{"formula": "bare amorphous InGaZnO4", "case": "F atom (bonded to Xe, and to In of the surface) of intact adsorbed XeF2, coverage 0.86 per nm²", "xc": "r2SCAN on r2SCAN+rVV10 geometries", "remark": "one small patch, and a learned potential made the glass; at best metastable, as a reacted form is lower", "Bader charge of F (ground state) [e]": -0.60}
{"formula": "bare m-HfO2(-111) surface", "case": "F atom (bonded to C, and to Hf of the surface) of intact adsorbed hexafluoroacetylacetone (enol), areal coverage of 0.76 per square nanometer", "xc": "r2SCAN on r2SCAN+rVV10 geometries", "remark": "at best metastable, as a reacted form is lower", "Bader charge of F (ground state) [e]": -0.68, "Bader charge of F (with the core hole, counting its charge) [e]": 0.04, "adsorbate's gain of Bader electrons with the core hole (which overstates the charge transfer)": 0.12}
{"formula": "amorphous SiO2 with 4.1 OH groups/nm²", "case": "F atom (in a molecule with no bond to the surface; bonded to H; accepting an H bond from O, donating an H bond to O) of intact adsorbed HF, areal coverage of 0.69 per square nanometer", "xc": "r2SCAN on r2SCAN+rVV10 geometries", "remark": "one small patch, and a learned potential made the glass; the surface is metastable, as it has a lower form", "Bader charge of F (ground state) [e]": -0.80, "Bader charge of F (with the core hole, counting its charge) [e]": -0.01, "adsorbate's gain of Bader electrons with the core hole (which overstates the charge transfer)": 0.13}
{"formula": "TiN(111) with a complete O monolayer at the would-be N positions and 1/3 ML of H bound to O", "case": "F atom (bonded to Ti of the surface; accepting an H bond from O) of reacted ClF3 (split into Cl (on Ti), 2 × F (on Ti) and HF (with H from the slab, with no bond to the surface)), areal coverage of 1.08 per square nanometer", "xc": "r2SCAN on r2SCAN+rVV10 geometries", "remark": "an idealized termination; other products may be lower", "Bader charge of F (ground state) [e]": -0.63, "Bader charge of F (with the core hole, counting its charge) [e]": 0.02, "adsorbate's gain of Bader electrons with the core hole (which overstates the charge transfer)": 0.42}
{"formula": "bare Cu(111) slab", "case": "F atom (bonded to C; one of 3 alike) of intact adsorbed CF3COOH, areal coverage of 1.14 per square nanometer", "xc": "r2SCAN on r2SCAN+rVV10 geometries", "Bader charge of F (ground state) [e]": -0.65}
{"formula": "amorphous Al2O3 with a surface fluorine density of 7.2 nm⁻²", "case": "F atom (bonded to Al of the surface) of intact adsorbed NF3, areal coverage of 0.90 per square nanometer", "xc": "r2SCAN on r2SCAN+rVV10 geometries", "remark": "one small patch, and a learned potential made the glass; the surface is metastable, as it has a lower form; partly dissociated, with a bond stretched by over 18%; at best metastable, as a reacted form is lower; less sure, as electrons probably drifted into a level that the hole pulls down", "Bader charge of F (with the core hole, counting its charge) [e]": 0.04, "adsorbate's gain of Bader electrons with the core hole (which overstates the charge transfer)": 0.38}
{"formula": "monoclinic zirconium(IV) oxide", "sg": "P21/c", "case": "Ge–F defect pair (Ge_Zr–F_O), charge +1, on the O site with 3 Zr at 2.05 to 2.16 Å, atom: F with 2 Zr at 2.20 to 2.27 Å, 1 Ge at 2.39 Å and 5 O at 2.60 to 2.80 Å, part of the defect", "xc": "DFT-r2SCAN", "Bader charge of F (ground state) [e]": -0.80}
{"formula": "Si(100)-(2×1), with one H on each dimer atom", "case": "F atom (bonded to Ta; F-Ta 1.87 Å; one of 4 alike) of intact adsorbed TaF5, coverage 0.85 per nm²", "xc": "r2SCAN on r2SCAN+rVV10 geometries", "remark": "less sure, as electrons probably drifted into a level that the hole pulls down", "Bader charge of F (with the core hole, counting its charge) [e]": 0.06, "adsorbate's gain of Bader electrons with the core hole (which overstates the charge transfer)": 0.16}